First-principles data

Fe4Co3 (R-3m) by r²SCAN => volume 11 Å3/atom